Simulation summary

KNaPtP2 (space group Cmcm); r2SCAN; elastic constant (C11): 62.3 GPa; elastic constant (C12): 24.2 GPa; elastic constant (C13): 8.2 GPa; elastic constant (C22): 66.5 GPa; elastic constant (C23): 36.0 GPa; elastic constant (C33): 46.3 GPa
Cd2Tl3F7 (space group I4/mmm); r2SCAN; hole mass (in the ab plane): 2.0 m_e; hole mass (along c): 11 m_e
C8H8Cl2N4 (space group P-1); r²SCAN+rVV10; energy of formation: -0.09 eV/atom
RhMgF6 (space group P312); r2SCAN; energy of formation: -2.50 eV/atom
Cs2TaSeCl5 (space group I4mm); r²SCAN+rVV10 shifted to the HSE06 gap; refractive index at 589 nm (across c): 1.93; refractive index at 589 nm (along c): 2.26
americium arsenate (AmAsO4) (space group I41/a); r²SCAN shifted to the HSE06 gap; refractive index at 589 nm (across c): 1.92; refractive index at 589 nm (along c): 1.93
Hf2Pd3Cu2 (space group C2/m); r2SCAN; states at the Fermi level per eV per atom of its element (Hf 5d): 0.56; states at the Fermi level per eV per atom of its element (Pd 4d): 0.11; states at the Fermi level per eV per atom of its element (Cu 3d): 0.095
UBr2F (space group R3m); r²SCAN+rVV10; field gradient Vzz (F): -4.82 ×10²¹ V/m²; field gradient's asymmetry (F): 0.01